First-principles data

CrRhPt₂ (P4/mmm, tetragonal)
functional: DFT-r2SCAN
shear modulus μ: 123 GPa
modulus of elasticity in tension: 315 GPa